Computed values

At the PBE+D3 level, Hg2Zn8SeS5Te4 (#160) (remark: doubtful: it includes the strain energy of another functional's geometry) shows a ΔE_mix vs. R3m HgZn4Se3Te2 and R3m HgZn4S3Te2 of 2.729 meV per atom.
At the r2SCAN+SOC level, HgZn4Se2STe2 (#160) (remark: doubtful: it includes the strain energy of another functional's geometry) shows a ΔE_mix vs. R3m HgZn4Se3Te2 and R3m HgZn4S3Te2 of 3.437 meV per atom.
At the PBE+D3 level, HgZn4SeS2Te2 (#160) (remark: doubtful: it includes the strain energy of another functional's geometry) shows a ΔE_mix vs. R3m HgZn4Se3Te2 and R3m HgZn4S3Te2 of 4.480 meV per atom.